{"compound": "initially clean Cu(110) with 1.4 Cl atoms added per nm²", "system": "recoil ejection of Cl from the surface, chlorine at the very top of the slab, attached through 2 Cl–Cu bonds, recoiling perpendicularly outward, 0 K, 0.72 nm² cell", "method": "DFT-r2SCAN", "mean length of its Cl-Cu bonds to the surface (before the kick) [Å]": 2.24, "net Bader charge of the kicked chlorine atom prior to recoil [e]": -0.56, "mean Bader charge on the bonded Cu neighbors before the kick [e]": 0.20}